Calculated properties

compound; space group; system; functional; remark; result
scandium indium gallium oxide ScInGa2O6; R3; -; GGA-PBEsol; -; "unit-cell edge length a 5.209 Å; c-axis lattice parameter 13.89 Å"
ordered Sc0.5In0.5N; P3m1; (11-20) face, slab thickness = 5.3 Å; GGA-PBEsol; -; electron affinity χ 3.6 eV
Sc3B2Al3N8; Pm; -; LDA; doubtful: it includes the strain energy of another functional's geometry; E_form -1.5 eV atom⁻¹
niobium vanadium nitride NbVN2; P-6m2; (11-20) face, slab thickness = 5.7 Å; GGA-PBE; -; work function φ 4.0 eV
WSiC2; P3m1; neutral tungsten on the silicon site (W_{Si}) (site 1 of 2), simulation box of 32 atoms; vdW-DF-C09; -; average DOS within approximately ±0.4 eV of the Fermi level 0.343 states/eV per atom
AlIn2GaP4; Pm; -; PET-MAD-S 1.6 (machine-learned potential); -; "S-wave velocity of the polycrystalline material 3.076 km s⁻¹; Debye temperature derived from elastic moduli 358.9 K"
TiGeO4; I41/a; (001) surface, 10.2 Å film; LDA; -; ionization energy 7.4 eV
Co-Pd-Ni compound CoPdNi; P3m1; (11-20) face, slab thickness = 7.8 Å; GGA-PBE; -; "average DOS within approximately ±0.2 eV of the Fermi level 1.195 states/eV per atom; degree of spin polarisation around EF -73.06 %; largest local spin magnetic moment μ_spin 1.984 Bohr magnetons"